Q: What does DFT (r2SCAN) give for Al on Ga's site with added F near the interface of amorphous SiO2 on amorphous InGaZnO4 (model 2) (2.3 Å into the amorphous InGaZnO4 from interface 1) (remark: one site in one model; the passivant doesn't stay bonded at the defect; not checked against measurements)?
A: The passivation reaction energy (negative if exothermic) exchanging atoms with F2 molecules (Fermi level at mid-gap of amorphous InGaZnO4) is -2.39 eV and the passivation reaction energy (negative if exothermic) from HF, releasing 1/2 H2 (Fermi level at mid-gap of amorphous InGaZnO4) is 0.43 eV.

Task: estimate the hybrid DFT (HSE06) result for an O vacancy with added F near the interface of amorphous HfO2 on amorphous InGaZnO4 (1.0 Å into the amorphous InGaZnO4 from interface 1) (remark: one site in one model; includes a wider rearrangement of the stack; a lower structure may be missing; not checked against measurements).
Answer: passivation reaction energy (negative if exothermic) exchanging atoms with F2 molecules (Fermi level at mid-gap of amorphous InGaZnO4) -2.29 eV and passivation reaction energy (negative if exothermic) from HF, releasing 1/2 H2 (Fermi level at mid-gap of amorphous InGaZnO4) 0.62 eV

Task: estimate the hybrid DFT (HSE06) result for an O vacancy with added 2 F near the interface of amorphous HfO2 on amorphous InGa3Zn2O8 (1.4 Å into the amorphous InGa3Zn2O8 from interface 1) (remark: one site in one model; includes a wider rearrangement of the stack; a lower structure may be missing; not checked against measurements).
Answer: passivation reaction energy (negative if exothermic) exchanging atoms with F2 molecules (Fermi level at mid-gap of amorphous InGa3Zn2O8) -3.45 eV and passivation reaction energy (negative if exothermic) from 2 HF, releasing H2 (Fermi level at mid-gap of amorphous InGa3Zn2O8) 2.36 eV

Task: estimate the HISS result for a Ge dangling bond (backed by two Ge and one O) with added F near the interface of SiO2 on Ge(001) (0.6 Å into the Ge from interface 1) (remark: one site in one model; the site was built around H, so may be tight; a lower structure may be missing; not checked against measurements).
Answer: passivation reaction energy (negative if exothermic) exchanging atoms with F2 molecules (Fermi level at mid-gap of Ge) -4.21 eV and passivation reaction energy (negative if exothermic) from HF, releasing 1/2 H2 (Fermi level at mid-gap of Ge) -1.17 eV

Q: What does DFT (r2SCAN) give for O vacancy with added F near the amorphous Al2O3/amorphous InGaZnO4 interface (0.6 Å into the amorphous Al2O3 from interface 1) (remark: one site in one model; a lower structure may be missing; not checked against measurements)?
A: The passivation reaction energy (negative if exothermic) exchanging atoms with F2 molecules (Fermi level at mid-gap of amorphous InGaZnO4) is -3.09 eV and the passivation reaction energy (negative if exothermic) from HF, releasing 1/2 H2 (Fermi level at mid-gap of amorphous InGaZnO4) is -0.27 eV.

Task: estimate the HISS result for a regular Si-Si bond with added F near the interface of Si4O5N2 on Si(001) (1.0 Å into the Si from interface 1) (remark: one site in one model; not checked against measurements).
Answer: passivation reaction energy (negative if exothermic) exchanging atoms with F2 molecules (Fermi level at mid-gap of Si) -3.88 eV and passivation reaction energy (negative if exothermic) from HF, releasing 1/2 H2 (Fermi level at mid-gap of Si) -0.84 eV

Task: estimate the HISS result for an O vacancy with added F near the interface of amorphous Al2O3 on amorphous In3GaZn2O8 (0.6 Å into the amorphous In3GaZn2O8 from interface 2) (remark: one site in one model; a lower structure may be missing; not checked against measurements).
Answer: passivation reaction energy (negative if exothermic) exchanging atoms with F2 molecules (Fermi level at mid-gap of amorphous In3GaZn2O8) -4.20 eV and passivation reaction energy (negative if exothermic) from HF, releasing 1/2 H2 (Fermi level at mid-gap of amorphous In3GaZn2O8) -1.16 eV

Task: estimate the hybrid DFT (HSE06) result for a Ga dangling bond (backed by two As and one O) with added F near the interface of Al2O3 on cation-terminated In0.5Ga0.5As(001) (0.3 Å into the In0.5Ga0.5As from interface 2, the lower cation-terminated (001) face of In0.5Ga0.5As against Al2O3) (remark: one site in one model; the site was built around H, so may be tight; a lower structure may be missing; the passivant also bonds to other atoms; not checked against measurements).
Answer: passivation reaction energy (negative if exothermic) exchanging atoms with F2 molecules (Fermi level at mid-gap of In0.5Ga0.5As) -3.69 eV and passivation reaction energy (negative if exothermic) from HF, releasing 1/2 H2 (Fermi level at mid-gap of In0.5Ga0.5As) -0.78 eV